Calculated properties

| compound | symmetry | case | functional | result |
|---|---|---|---|---|
| NbVO5 | P21/m | (010) surface, 9.2 Å film | HISS | theoretical direct band gap 3.917 eV |
| MgCu₂ (101̄0) surface | P6₃/mmc | film thickness 12.8 Å | r²SCAN | average nearest-neighbor distance ⟨dNN⟩ 2.546 Å; slab thickness d between the centres of the outermost atoms 11.28 Å; closest atom–atom distance 2.376 Å |